formula & case & method & remark & lowest-formation-energy charge state with the Fermi level at the valence band edge of amorphous InGaZnO$_4$ [e] & stable charge state at the CBM of amorphous InGaZnO$_4$ [e] \\
\hline
O vacancy near the amorphous SiO$_2$/amorphous InGaZnO$_4$ interface (model 2) & interface 1, depth 6.6 Å into a-InGaZnO$_4$, CN(Ga) = 3, CN(In) = 1 & r2SCAN meta-GGA & one site in one model; shallow levels aren't counted; a nearby site is lower; a lower state of another sort isn't counted; a lower structure may be missing & 2 & 0.00 \\
an O vacancy near the interface of amorphous Al2O3 on amorphous InGaZnO4 & 0.2 Å into the amorphous InGaZnO4 from interface 1, at a site bonded to 1 Al + 1 Ga + 1 Zn & HISS & one site in one model; shallow levels aren't counted; a lower structure may be missing & 2 & 0.00 \\